Calculated properties

Within PBEsol, randomly distributed substitutional Co on Si sites in Co₂Si (Pnma, #62) (12.0 per 100 lattice sites, i.e. 36% of the Si sublattice, ferromagnetic initialization) is found to have a typical Si–Si NN distance of 2.98 Å, a typical separation of Si from its nearest Co neighbour of 2.28 Å and a typical Co–Co NN distance of 2.34 Å.
Within PBEsol, randomly distributed substitutional Lu on Si sites in LuSi (Cmcm, #63) (Si-site fraction 12%, overall site fraction 6.2/100) (remark: many defects may have changed form on relaxing; a cell changed shape, which a film might not allow) is found to have a typical Si–Si NN distance of 2.47 Å, a typical separation of Si from its nearest Lu neighbour of 2.81 Å and a typical Lu–Lu NN distance of 3.17 Å.